First-principles data

Crystal; Space group; Functional; Result
RaPb(BO3)2; R-3; DFT-r2SCAN; "V_zz at the Ra nucleus -28.1 ×10²¹ V/m²; (V_xx − V_yy)/V_zz at the Ra site 0.00; V_zz at the Pb nucleus 1.29 ×10²¹ V/m²; (V_xx − V_yy)/V_zz at the Pb site 0.00; V_zz at the B nucleus 2.69 ×10²¹ V/m²; (V_xx − V_yy)/V_zz at the B site 0.00"
Cu13Ge3MoS16; P-43n; DFT-r2SCAN; "V_zz at the Ge nucleus 0.25 ×10²¹ V/m²; (V_xx − V_yy)/V_zz at the Ge site 0.00; modulus of the germanium nuclear quadrupole coupling e²Qq/h 1.19 MHz; Ge NQR frequency ν_NQR (highest line) 0.199 MHz; V_zz at the Mo nucleus 0.00 ×10²¹ V/m²"
Ti5As3N; P6_3/mcm; DFT-r2SCAN; "V_zz at the As nucleus 11.0 ×10²¹ V/m²; (V_xx − V_yy)/V_zz at the As site 0.72; modulus of the arsenic nuclear quadrupole coupling e²Qq/h 82.4 MHz; As NQR frequency ν_NQR (highest line) 44.7 MHz; V_zz at the N nucleus -0.76 ×10²¹ V/m²; (V_xx − V_yy)/V_zz at the N site 0.00"
HfInBi2; R-3m; r2SCAN+rVV10; "V_zz at the Hf nucleus 6.36 ×10²¹ V/m²; (V_xx − V_yy)/V_zz at the Hf site 0.00; modulus of the hafnium nuclear quadrupole coupling e²Qq/h 519 MHz; Hf NQR frequency ν_NQR (highest line) 111 MHz; V_zz at the In nucleus 11.2 ×10²¹ V/m²; (V_xx − V_yy)/V_zz at the In site 0.00"
ZnFe3O(PO4)3; P21/m; r2SCAN+U; "V_zz at the Zn nucleus -8.44 ×10²¹ V/m²; (V_xx − V_yy)/V_zz at the Zn site 0.24; modulus of the zinc nuclear quadrupole coupling e²Qq/h 24.9 MHz; Zn NQR frequency ν_NQR (highest line) 7.38 MHz"
KYCu2Sb2; P-3m1; r2SCAN+rVV10; "V_zz at the Cu nucleus 5.92 ×10²¹ V/m²; (V_xx − V_yy)/V_zz at the Cu site 0.00; modulus of the copper nuclear quadrupole coupling e²Qq/h 31.5 MHz; Cu NQR frequency ν_NQR (highest line) 15.7 MHz; V_zz at the Sb nucleus -8.14 ×10²¹ V/m²; (V_xx − V_yy)/V_zz at the Sb site 0.00"
C17H13BF2N2O; P-1; r2SCAN+rVV10; "V_zz at the B nucleus 0.128 ×10²¹ V/m²; (V_xx − V_yy)/V_zz at the B site 0.64; modulus of the boron nuclear quadrupole coupling e²Qq/h 0.126 MHz; B NQR frequency ν_NQR (highest line) 0.067 MHz; V_zz at the O nucleus 13.6 ×10²¹ V/m²; (V_xx − V_yy)/V_zz at the O site 0.18"
BaFe(SeO4)2; P-1; r2SCAN+U; "V_zz at the Ba nucleus 5.30 ×10²¹ V/m²; (V_xx − V_yy)/V_zz at the Ba site 0.15; modulus of the barium nuclear quadrupole coupling e²Qq/h 30.2 MHz; Ba NQR frequency ν_NQR (highest line) 15.2 MHz; V_zz at the Fe nucleus 20.5 ×10²¹ V/m²; (V_xx − V_yy)/V_zz at the Fe site 0.00"
C3H8MgN2O6; P2_12_12_1; r2SCAN+rVV10; "V_zz at the Mg nucleus 0.45 ×10²¹ V/m²; (V_xx − V_yy)/V_zz at the Mg site 0.15; modulus of the magnesium nuclear quadrupole coupling e²Qq/h 2.16 MHz; Mg NQR frequency ν_NQR (highest line) 0.645 MHz"
Zr4AlSnC2; P-6m2; DFT-r2SCAN; "V_zz at the C nucleus 0.15 ×10²¹ V/m²; (V_xx − V_yy)/V_zz at the C site 0.00"
C12H12Cl6Cu2Zr; P21/m; r2SCAN+rVV10; "V_zz at the Zr nucleus 1.68 ×10²¹ V/m²; (V_xx − V_yy)/V_zz at the Zr site 0.92; modulus of the zirconium nuclear quadrupole coupling e²Qq/h 7.16 MHz; Zr NQR frequency ν_NQR (highest line) 1.92 MHz"
C6H10N3O11P2Tb; C2/c; r2SCAN+rVV10; "V_zz at the P nucleus 4.00 ×10²¹ V/m²; (V_xx − V_yy)/V_zz at the P site 0.25"